First-principles data

Rh3MgY2Ge4 (P-4m2) was studied in DFT-r2SCAN, where its average QTAIM atomic volume of Y equals 15.9 Å^3, its average QTAIM atomic volume of Mg equals 5.8 Å^3, its average QTAIM atomic volume of Rh equals 21.9 Å^3 and its average QTAIM atomic volume of Ge equals 19.7 Å^3.